DFT results

formula	space group	theory	resistivity × electron MFP, worst axis [10⁻¹⁶ Ω m²]	ratio of the largest to the intermediate principal plasma frequency
triclinic iridium diarsenide	P1̄, triclinic	r2SCAN+D4	62.0	1.37